| compound | space group | system | method | remark | result |
|---|---|---|---|---|---|
| trigonal PtAgAsO6 | P-31c, no. 163 | - | r²SCAN | may be too low, without LO-TO splitting | frequency of the highest phonon mode 683 cm⁻¹ |
| trigonal AlScTeO6 | P-31c, no. 163 | at a temperature of 300 K | r²SCAN | - | frequency at which the normalised accumulated lattice thermal conductivity reaches 50% 89 cm⁻¹; frequency at which the normalised accumulated lattice thermal conductivity reaches 90% 257 cm⁻¹ |
| tetragonal TiCu4Te4 | I-42m, no. 121 | - | r2SCAN + spin-orbit coupling | The undoped crystal's own electrons and holes change the coefficient by 10 μV/K or more up to 10¹⁹ per cm³ at 900 K, and the second set's often at heavier doping and lower temperature too. Those values hang on the gap, and on giving electrons and holes the same relaxation time. r2SCAN usually makes a gap too narrow. HSE06 gives these bands a gap of 1.47 eV | thermopower of the undoped material at 600 K assuming DOS-proportional scattering -70 uV/K; thermopower of the undoped material at 900 K assuming DOS-proportional scattering 5 uV/K |
| monoclinic MoSn2Sr3O9 | C2/m, no. 12 | - | r2SCAN+U | - | formation energy per atom -2.6 eV per atom |